Calculations on the etch step (*Ge)Ge(OH)3 + HCl(g) → *GeH + GeCl(OH)3(g) (HCl breaking the last Ge-Ge back bond) on Ge(111):H (1 H per top Ge) (simulation cell of 1.25 nm²) with transition-state theory on RPBE//r2SCAN+rVV10 (remark: r2SCAN+rVV10 missed its lab check on barriers) yield a decadic logarithm of the barrier-crossing frequency per vacant site in s⁻¹ from the gas at 1 Torr and 25 °C of -25.5, a decadic logarithm of the barrier-crossing frequency per vacant site in s⁻¹ from the gas at 1 Torr and 250 °C of -13.9 and a decadic logarithm of the barrier-crossing frequency per vacant site in s⁻¹ from the gas at 1 Torr and 600 °C of -7.7.